{"compound": "Rb2HgSnTe4", "space_group": "I-42m", "method": "r²SCAN+rVV10 and r²SCAN", "elastic constant C11 [GPa]": 33.7, "elastic constant C12 [GPa]": 12.8, "elastic constant C13 [GPa]": 10.3, "elastic constant C33 [GPa]": 48.1, "elastic constant C44 [GPa]": 10.8, "elastic constant C66 [GPa]": 11.2}
{"compound": "YScIn2O6", "space_group": "R3", "method": "r²SCAN", "elastic constant C15 [GPa]": -6.5}
{"compound": "TlV5S8", "space_group": "Cm", "method": "r²SCAN and HSE06", "elastic constant C46 [GPa]": 12.0}
{"compound": "CrO3", "space_group": "No. 40", "method": "r²SCAN+rVV10 and r²SCAN", "elastic constant C11 [GPa]": 110, "elastic constant C12 [GPa]": 12.1, "elastic constant C13 [GPa]": 9.7, "elastic constant C22 [GPa]": 23.7, "elastic constant C23 [GPa]": 14.2, "elastic constant C33 [GPa]": 29.8}
{"compound": "Co3V2O8", "space_group": "No. 36", "method": "r²SCAN+U and HSE06", "elastic constant C11 [GPa]": 195, "elastic constant C12 [GPa]": 86.3, "elastic constant C13 [GPa]": 94.1, "elastic constant C22 [GPa]": 228, "elastic constant C23 [GPa]": 95.1, "elastic constant C33 [GPa]": 215}
{"compound": "Ag2Al2Se3S", "space_group": "No. 5", "method": "r²SCAN", "elastic constant C11 [GPa]": 86.4, "elastic constant C12 [GPa]": 54.4, "elastic constant C13 [GPa]": 43.2, "elastic constant C22 [GPa]": 83.0, "elastic constant C23 [GPa]": 49.9, "elastic constant C33 [GPa]": 68.2}
{"compound": "Ba2Ag2SeSF2", "space_group": "No. 99", "method": "r²SCAN", "elastic constant C11 [GPa]": 102, "elastic constant C12 [GPa]": 30.3, "elastic constant C13 [GPa]": 43.3, "elastic constant C33 [GPa]": 67.6, "elastic constant C44 [GPa]": 31.1, "elastic constant C66 [GPa]": 20.4}
{"compound": "Ca2InAlO5", "space_group": "No. 36", "method": "r²SCAN", "elastic constant C44 [GPa]": 75.0, "elastic constant C55 [GPa]": 57.2, "elastic constant C66 [GPa]": 86.1}
{"compound": "SrGeS2", "space_group": "Pm", "method": "r²SCAN", "elastic constant C44 [GPa]": 34.2, "elastic constant C55 [GPa]": 21.7, "elastic constant C66 [GPa]": 43.9, "elastic constant C15 [GPa]": -7.4, "elastic constant C25 [GPa]": -0.4, "elastic constant C35 [GPa]": -6.7}
{"compound": "Ca2Mn2Si4O11(OH)4·2H2O", "space_group": "No. 5", "method": "r²SCAN+U and HSE06", "elastic constant C11 [GPa]": 128, "elastic constant C12 [GPa]": 51.5, "elastic constant C13 [GPa]": 57.8, "elastic constant C22 [GPa]": 130, "elastic constant C23 [GPa]": 43.0, "elastic constant C33 [GPa]": 184}
{"compound": "Mg3MoN4", "space_group": "No. 31", "method": "r²SCAN", "elastic constant C44 [GPa]": 67.2, "elastic constant C55 [GPa]": 71.3, "elastic constant C66 [GPa]": 58.2}
{"compound": "Ca4Bi6O13", "space_group": "Amm2", "method": "r²SCAN", "elastic constant C44 [GPa]": 32.8, "elastic constant C55 [GPa]": 30.0, "elastic constant C66 [GPa]": 14.1}
{"compound": "Sc2TiVO6", "space_group": "No. 146", "method": "r²SCAN+U and HSE06", "elastic constant C11 [GPa]": 319, "elastic constant C12 [GPa]": 158, "elastic constant C13 [GPa]": 124, "elastic constant C33 [GPa]": 262, "elastic constant C44 [GPa]": 95.8, "elastic constant C14 [GPa]": -1.1}
{"compound": "Na2C2O4N8·3H2O", "space_group": "No. 5", "method": "r²SCAN", "elastic constant C11 [GPa]": 48.9, "elastic constant C12 [GPa]": 22.2, "elastic constant C13 [GPa]": 18.5, "elastic constant C22 [GPa]": 65.0, "elastic constant C23 [GPa]": 12.6, "elastic constant C33 [GPa]": 24.8}
{"compound": "Cu2CdGeS4", "space_group": "No. 121", "method": "r²SCAN", "elastic constant C11 [GPa]": 105, "elastic constant C12 [GPa]": 69.2, "elastic constant C13 [GPa]": 64.3, "elastic constant C33 [GPa]": 95.8, "elastic constant C44 [GPa]": 40.4, "elastic constant C66 [GPa]": 44.4}
{"compound": "Cd2ZnS3", "space_group": "No. 44", "method": "r²SCAN", "elastic constant C11 [GPa]": 98.3, "elastic constant C12 [GPa]": 37.3, "elastic constant C13 [GPa]": 56.4, "elastic constant C22 [GPa]": 104, "elastic constant C23 [GPa]": 59.1, "elastic constant C33 [GPa]": 84.2}